Al3ZnTi2 (space group P63/mmc, no. 194)
functional: PBEsol
calculated VBM–CBM gap: 0.0 eV

(100) Co5Nb surface (space group Cmmm, no. 65), film 3.6 angstroms in thickness
functional: HSE06
density of states N(E) averaged over approximately EF ± 0.2 eV: 0.326 states/eV per atom
spin polarization near the Fermi level: 0.99 %
maximum atom-resolved spin moment: 2.058 μB

(110) TaTlRa2O6 surface (space group Fm-3m, no. 225), film 12.0 angstroms in thickness
functional: HSE12s
CBM depth below vacuum: 4.5 eV

Zr2MnCu (space group P4/mmm)
functional: PBEsol
remark: without LO-TO splitting
highest optical phonon frequency at Γ: 241 1/cm

SnSi6C (space group P3m1), Ge substituting for Sn, 1 in 4
functional: r2SCAN
a-axis lattice constant: 3.740 Å
cell length c: 12.51 Å
average distance from the impurity site to its closest neighbour: 2.028 Å
lattice volume change on a per-atom basis: -1.272 %

MoV2Nb8, (100)-oriented slab, roughly 8 angstroms thick, using the ordered phase's crystallographic axes
functional: BLYP
WF: 3.7 eV

Sn2NbBa3O9 (space group P-3m1, no. 164)
functional: TASK
remark: doubtful: the average over energy may be far from the value at the Fermi level itself, and can even change the other way
density of states N(E) averaged over approximately EF ± 0.4 eV: 0.300 states/eV per atom

(110) Cr5V3 surface (space group P4/mmm, no. 123), film 8.1 angstroms in thickness
functional: LDA
calculated VBM–CBM gap: 0.0 eV

W5Ta6Ti (space group Immm, no. 71)
functional: PET-OMat-S (machine-learned potential)
E_f: -0.1 eV atom⁻¹

CaAu2AgZn2 (space group P-3m1), Li substituting for Zn, 1 in 12
functional: r2SCAN
a-axis lattice constant: 4.459 Å
cell length c: 6.673 Å
average bond length at the dopant site (7 nearest neighbors): 2.694 Å
lattice volume change on a per-atom basis: 0.153 %

CuPdSr2As2 (space group P-6m2, no. 187)
functional: PBEsol
remark: doubtful
density of states N(E) averaged over approximately EF ± 0.4 eV: 0.270 states/eV per atom

Ni2Cu4Pd (space group P-1, no. 2)
functional: r2SCAN
cell volume per atom: 12 A^3/atom

Ba2P7Br (space group P21/m, no. 11), As incorporated on the P sublattice (As(P)) (site 5 of 5), 1 in every 28 substituted
functional: PET-OMat-S (machine-learned potential)
substitution energy E_sub: 0.3 eV

CoTlCl3 (space group P63/mmc, no. 194), neutral antisite Tl on the Co sublattice (Tl(Co)), supercell of 30 atoms
functional: PBEsol
density of states N(E) averaged over approximately EF ± 0.4 eV: 0.579 states/eV per atom
spin polarization near the Fermi level: -73.91 %
M_tot per cell: 14 μB
maximum atom-resolved spin moment: 2.362 μB

(11-20) Zn2CdS2Te surface (space group P3m1, no. 156), film 8.1 angstroms in thickness
functional: r2SCAN
ionisation energy: 5.8 eV

(001) RhIr2La4 surface (space group C2/m, no. 12), film 12.6 angstroms in thickness
functional: r2SCAN
average nearest-neighbor distance: 2.826 Å
separation of the film's two opposite outermost atomic planes: 9.847 Å
shortest interatomic distance d_min: 2.754 Å